[r2SCAN+rVV10] GaCoBa in #11: magnetisation = 0.16 T, spin polarisation at Fermi level = -15 %
[r2SCAN with HSE06 band edges] xenotime-type holmium(III) arsenate, native O interstitial: zero phonon line (hole capture at charge -1) = 3.10 eV, relaxation energy (hole capture at charge -1) = 2.07 eV, mean phonon energy (hole capture at charge -1) = 32 meV, lower bound on the Huang Rhys factor (hole capture at charge -1) = 64.5, classical barrier to nonradiative capture (hole capture at charge -1) = 0.13 eV, emission peak if radiative (hole capture at charge -1) = 1.03 eV
[HSE06] zinc-blende gallium monoarsenide in #216, defect pair of the H interstitial and a Sn atom occupying a Ga lattice site: net spin moment (charge +2) = 0 μB, net spin moment (charge 0) = 0 μB
[r2SCAN with HSE06 band edges] YAP (yttrium monoaluminate), F atom occupying an O lattice site, Wyckoff position 8d at (0.21, 0.54, 0.71), chemical potential limit that minimizes the defect formation energy: formation energy with Fermi level at valence band top (charge +1) = -3.60 eV, formation energy with Fermi level at valence band top (charge 0) = 2.90 eV, formation energy with Fermi level at valence band top (charge -1) = 10.06 eV